Calculated properties

compound; symmetry; system; method; E_strained − E_unstrained [meV atom⁻¹]; τ_shear [GPa]
GeSiO4; Pmn2_1, No. 31; +1.5% shear, axes [001] and [100]; rigid-ion Morse (force field); 0.850; 2.051
Cd2Ta2O7; Fd-3m; +2.25% shear strain between [001] and [110]; DFT-PBEsol; 1.853; 2.073